Computed values

ScWMoB6 [P3m1] | r²SCAN | net magnetic moment 0.00 μB per atom
SnTiF₆ [No. 148] | r²SCAN | net magnetic moment 0.00 μB per atom
Al₃Ga₂SeI₉ [No. 1] | r2SCAN with the gap of HSE06, with independent particles | film's extinction coefficient k at 193 nm 1.27 | film's refractive index n at 193 nm 2.21
ZnBa₂TeO₆ [No. 166] | r2SCAN+rVV10 | net magnetic moment 0.00 μB per atom
Ni₂Tb₂O₇ [No. 227], temperature: 300, grain: 50 | r2SCAN+U | lattice thermal conductivity along c at 300 K by the Boltzmann equation in r2SCAN+U 8.76 W/(m K) | share of the lattice thermal conductivity in r2SCAN+U at 300 K that is left in grains of 50 nm 43 %
GaGe₂As [No. 160], temperature: 300, mass of: Ga, mass: 27.0 | Boltzmann equation in r2SCAN+rVV10, with Ga's mass set to 27 | mean lattice thermal conductivity at 300 K by the Boltzmann equation in r2SCAN, with one element's mass changed 40.78 W/(m K) | lattice thermal conductivity in its best direction at 300 K by the Boltzmann equation in r2SCAN, with one element's mass changed 46.16 W/(m K) | lattice thermal conductivity in its worst direction at 300 K by the Boltzmann equation in r2SCAN, with one element's mass changed 30.02 W/(m K) | ratio of the best direction's lattice thermal conductivity to the worst's at 300 K by the Boltzmann equation in r2SCAN, with one element's mass changed 1.54 | mean lattice thermal conductivity with one isotope of each element at 300 K by the Boltzmann equation in r2SCAN, with one element's mass changed 44.15 W/(m K) | mean width of the phonons, as a share of their frequency, at 300 K by the Boltzmann equation in r2SCAN, with one element's mass changed 0.38 %
Ga₂Rh₃Ca [No. 191] | r²SCAN | resistivity at 300 K 20.4 μΩ cm
AlV₂Ti₂C₃ MAX phase(101̄0) surface | r²SCAN | work function 4.30 eV
Al₄Sc₂Ho₃ [No. 193] | r²SCAN | ratio of the second-greatest to the greatest of the three principal plasma energies 0.57 | share of sunlight that a flat surface absorbs 41 % | transmittance of daylight through a film 10 nm thick 34 % | plasmonic quality −ε1/ε2 at 633 nm 0.41 | reflectance at 633 nm 58 % | contrast of the reflectance between polarisations at 633 nm 6 points
InBiTeSe [No. 160] | HSE06+D3 | volume 28.6 Å³ per atom
LiPtSbS3 [P212121] | r2SCAN+rVV10 | shear modulus 17 GPa | Young's modulus 44 GPa
GaO [P63/mmc] | DD-r2SCANH with spin-orbit coupling | excess of the least direct gap over the band gap by DD-r2SCANH 0.21 eV
Mo₂Te₃Se [No. 194], temperature: 900, bands: hse06, carriers: electrons, doping: 19 | AMSET without the carriers' screening of phonons (r2SCAN's bands fitted to HSE06's, with spin-orbit coupling) | Seebeck coefficient with 10¹⁹ electrons per cm³ at 900 K by AMSET -522 μV/K
W₃Lu₂O₁₂ [No. 15] | r2SCANh, of the electrons alone, at long wavelengths | birefringence 0.045 | refractive index 1.962
Ca4TlPb3 [R-3m] | r2SCAN, for the best-conducting or the mean polarisation (remark: above a zero of ε1 at 2.90 eV that is too damped to count) | energy of the lowest plasmon for the best-conducting or the mean polarisation 11.53 eV
rock-salt SnP [Fm-3m] | r²SCAN | states at Fermi level 0.304 per eV per atom
SiTe [No. 36] | r2SCAN+D4 | net magnetic moment 0.00 μB per atom
Sb₆Te₁₃(0001) surface [No. 166] | r2SCAN+rVV10 | surface energy 0.17 J/m²
ZnCu₂SiTe₄ [No. 82], temperature: 900, bands: hse06, carriers: holes, doping: 19 | strained cells' stresses (r2SCAN) | longitudinal modulus, as AMSET was given it 94 GPa
CdZnHf2N4 [R3m] | r2SCAN+rVV10 | volume 13.4 Å³ per atom
TlSc4Te7 [P-3m1] | r²SCAN | density 5.62 g/cm³ | energy above competing phases 61 meV/atom | cohesive energy 4.04 eV/atom | states at Fermi level 0.22 per eV per atom
CuAgO₂ [No. 194] | r2SCAN+U | net magnetic moment 0.00 μB per atom
B3 MgS, temperature: 300, grain: 20 | Boltzmann equation in r2SCAN+rVV10 | mean lattice thermal conductivity at 300 K by the Boltzmann equation in r2SCAN 42.03 W/(m K) | lattice thermal conductivity in its worst direction at 300 K by the Boltzmann equation in r2SCAN 42.03 W/(m K) | ratio of the best direction's lattice thermal conductivity to the worst's at 300 K by the Boltzmann equation in r2SCAN 1.00 | mean width of the phonons, as a share of their frequency, at 300 K by the Boltzmann equation in r2SCAN 0.66 % | share of the lattice thermal conductivity that is tunnelling between modes at 300 K by the Boltzmann equation in r2SCAN 0.47 % | mean lattice thermal conductivity in r2SCAN with dispersion forces at 300 K in grains of 20 nm 10.0 W/(m K)
SnBa₂ [No. 194] | HSE06 with spin-orbit coupling | band gap by HSE06 with spin-orbit coupling 0.00 eV | inversion energy by HSE06 (negative if inverted) -0.90 eV | topological band gap by HSE06 0.00 eV